[r²SCAN+rVV10] a-InGaZnO₄ (6.9 OH/nm²), band of the bend of OH bonded to two Zn (mixed with the bend of OH bonded to Ga; the higher in wavenumber of 2 such; one mode per cell) at the reacting site before the step O-H* + O-SiH2(NHtBu)* → (O)2SiH2* + tBuNH2 (earlier: SiH2(NHtBu)2 binds at O-H and loses NHtBu as tBuNH2), cell area 1.2 nm² (remark: one small patch, and a learned potential made the glass): fraction of the band's vibrational character from the assigned motion = 66 %
[r²SCAN+rVV10] hydroxylated α-Al₂O₃(0001) surface with 15.3 bridging OH groups per nm², band of the symmetric Si-Cl stretch of Cl bonded to Si (mixed with the motion of the slab's own bonds; one mode per cell) at the reacting site after the step O-H* + SiCl4 → O-SiCl3* + HCl, cell area 1.4 nm² (remark: the product may have lower forms; less sure, as it couples to atoms that were held): fraction of the band's vibrational character from the assigned motion = 56 %
[r²SCAN+rVV10] clean Ge(100)-p(2×2) with buckled dimers, band of the rock of CH3 bonded to N (mixed with the antisymmetric deformation of CH3 bonded to N; the highest in wavenumber of 3 such; 4 modes per cell) at the reacting site after the step Hf(NMe2)4 → Hf(NMe2)3* + NMe2*, cell area 1.3 nm² (remark: the product may have lower forms): fraction of the band's vibrational character from the assigned motion = 69 %
[r²SCAN+rVV10] H-terminated Si(100)-(2×1) (one H per dimer atom), band of the wag of CH2 bonded to C and N (mixed with the umbrella of CH3 bonded to C; 5 modes per cell) at the reacting site after the step Si-H* + Hf(NEt2)4 → Si-Hf(NEt2)3* + HNEt2, cell area 1.2 nm² (remark: the product may have lower forms): fraction of the band's vibrational character from the assigned motion = 54 %
[r²SCAN+rVV10] clean Ru(0001), band of the skeletal bend at Ru bonded to C and 9 Ru (mixed with the skeletal bend at CH bonded to two C, Pt and Ru; skeletal bend at C bonded to three C and Pt; one mode per cell) at the reacting site after the step Pt(MeCp)Me3 → C9H15Pt* + H* (Pt(MeCp)Me3 dissociates at a C-H bond of the ring's methyl), cell area 1.0 nm² (remark: the product may have lower forms): fraction of the band's vibrational character from the assigned motion = 17 %
[r²SCAN+rVV10] α-cristobalite SiO2(101) with 4.9 single silanols per nm², band of the bend of OH bonded to Si (mixed with the Si-O stretch of OH bonded to Si; motion of the slab's own bonds; 2 modes per cell) at the reacting site before the step O-H* + SiMe3(OMe) → O-SiMe2(OMe)* + CH4, 1.6 nm² cell: fraction of the band's vibrational character from the assigned motion = 59 %
[r²SCAN+rVV10] clean monoclinic HfO₂(1̄11) surface, band of the symmetric Hf-F stretch of F bonded to two Hf (mixed with the Hf-F stretch of F bonded to Hf and Mo; one mode per cell) at the reacting site after the step MoF6 → MoF5* + F*, cell area 1.3 nm² (remark: other bonds also changed, which the equation doesn't show; the product may have lower forms; less sure, as it couples to atoms that were held): fraction of the band's vibrational character from the assigned motion = 49 %
[r²SCAN+rVV10] β-Si₃N₄(0001) surface terminated with 6.0 NH₂ and 6.0 NH per nm², band of the Hf-N stretch of NH2 bonded to Hf and N (mixed with the symmetric Hf-N stretch of NH2 bonded to Hf and Si; one mode per cell) at the reacting site after the step N-HfCl3* + N2H4 → N-HfCl2(NHNH2)* + HCl (earlier: HfCl4 binds at N-H and loses Cl as HCl), cell area 1.5 nm² (remark: the product may have lower forms; less sure, as it couples to atoms that were held): fraction of the band's vibrational character from the assigned motion = 50 %
[r²SCAN+rVV10] clean Mo(110), band of the up-and-down vibration of H bonded to three Mo (mixed with the in-plane vibration of H bonded to three Mo; one mode per cell) at the reacting site before the step OMe* + H* → MeOH (earlier: MeOH dissociates at a bond to H), cell area 1.1 nm²: fraction of the band's vibrational character from the assigned motion = 67 %
[r²SCAN+rVV10] bare Ir(111), band of the bend of IrH bonded to 9 Ir and Si (mixed with the Si-Cl stretch of Cl bonded to Ir and Si; the lower in wavenumber of 2 such; one mode per cell) at the reacting site before the step SiH2Cl* → SiH2* + Cl* (earlier: SiH2Cl2 dissociates at its bond to Cl), 1.0 nm² cell (remark: one H had left the Si atom beforehand, which the equation doesn't show): fraction of the band's vibrational character from the assigned motion = 46 %
[r²SCAN+rVV10] clean Rh(111), band of the twist of NH2 bonded to N and Rh (mixed with the rock of NH2 bonded to N and Rh; one mode per cell) at the reacting site after the step N2H4 → NHNH2* + H* (N2H4 dissociates at a bond to H), cell area 1.0 nm² (remark: the product may have lower forms): fraction of the band's vibrational character from the assigned motion = 69 %
[r²SCAN+rVV10] clean Ta(110), band of the bend of CH bonded to two C and two Ta (mixed with the skeletal bend at CH bonded to two C and two Ta; the 9th highest in wavenumber of 9 such; one mode per cell) at the reacting site after the step RuCp2 → Ru(C5H5)* + C5H5*, cell area 1.2 nm² (remark: the product may have lower forms): fraction of the band's vibrational character from the assigned motion = 52 %